Simulation summary

At the PBEsol level, a neutral Ge-on-Ni antisite defect in NiIn2GeO6 in R3, No. 146 (supercell size: 40 atoms, reference: pure elements) shows a defect formation energy of 0.13 eV.